Calculated properties

1. AgIn3Se5 [P1, triclinic]: r²SCAN+rVV10 electron m* at 17° relative to [1−1−1] 0.14 m₀, conduction-band effective mass normal to that direction 0.12 m₀
2. La3Pd5 [Cmcm, orthorhombic]: r2SCAN meta-GGA mean ε2 over 800–2500 nm (interband only, no Drude term) 34
3. CdMnBr4 [R-3m]: r²SCAN+U+rVV10 K/G 1.99, longitudinal speed of sound 2.74 km s⁻¹, transverse sound velocity 1.50 km s⁻¹, average sound velocity 1.67 km s⁻¹, Debye temp. 164 K, minimal lattice thermal conductivity (k_min) 0.35 W/m·K
4. ZrPd5Sn [P4/mmm, tetragonal]: r2SCAN meta-GGA stiffness matrix element C11 209 GPa, stiffness matrix element C12 119 GPa, stiffness matrix element C13 136 GPa, stiffness matrix element C33 187 GPa, stiffness matrix element C44 76.8 GPa, stiffness matrix element C66 70.7 GPa
5. NpPd2Au3 [Imm2, orthorhombic]: r2SCAN meta-GGA average volume per atom 18.9 Å³/atom
6. TlFe2S2 [Cmcm]: r²SCAN shifted to the HSE06 gap long-wavelength refractive index 3.35, electronic contribution to the dielectric constant 11.2, n(589 nm) 3.75, long-wavelength birefringence 0.840, birefringence value (Δn) at λ = 589 nm 0.975, lowest photon energy with direct absorption coefficient α_dir ≥ 1 μm⁻¹ 1.30 eV
7. potassium heptafluoroniobate (K2NbF7) [P21/c, monoclinic]: r2SCAN meta-GGA mean Bader atomic volume of potassium 18.8 Å³, mean Bader atomic volume of niobium 8.5 Å³, mean Bader atomic volume of fluorine 15.3 Å³
8. Sc5TaIr6 [Immm, orthorhombic]: r2SCAN meta-GGA Ta–Ir nearest-neighbor distance 2.71 Å, Sc–Ir nearest-neighbor distance 2.76 Å
9. Ce6Pd6P17 [I-43m]: r2SCAN meta-GGA μ_0M_s 0.13 T, spin polarisation at the Fermi level 19 %
10. sodium germanide (NaGe) [P21/c, monoclinic]: r2SCAN meta-GGA ⟨q_Bader⟩(Na) 0.81 e, ⟨q_Bader⟩(Ge) -0.81 e
11. MoRh6Zn [P4/mmm, tetragonal]: r2SCAN meta-GGA CIE L* 89, CIE a* -2, b* 1, chroma C* 2
12. Ce2Pd21Si6 [Fm-3m, cubic]: r2SCAN meta-GGA magnetic moment on the cerium atom 0.82 μ_B
13. Na2SrVO(PO4)2 [Pnma]: r²SCAN+U ⟨q_Bader⟩(Na) 0.89 e, ⟨q_Bader⟩(Sr) 1.68 e, ⟨q_Bader⟩(V) 2.20 e, ⟨q_Bader⟩(P) 3.87 e, ⟨q_Bader⟩(O) -1.49 e
14. copper silver selenide (AgCuSe) [Cm, monoclinic]: r²SCAN+rVV10 stiffness matrix element C44 6.6 GPa, stiffness matrix element C55 15.9 GPa, stiffness matrix element C66 17.6 GPa, stiffness matrix element C15 -1.9 GPa, stiffness matrix element C25 -7.7 GPa, stiffness matrix element C35 1.5 GPa
15. Dy5V2O12 [P-1]: r²SCAN+U shifted to the HSE06 gap refractive index n at 18° from [100] (λ = 589 nm) 0.75, refractive index at 18° from [001] at a wavelength of 589 nm 2.16, RI at 589 nm (⊥ ac plane) 2.38
16. RbLi2VS4 [Ama2, orthorhombic]: r²SCAN+rVV10 unsigned quadrupole coupling constant (QCC) of V 1.79 MHz, highest V NQR frequency 0.356 MHz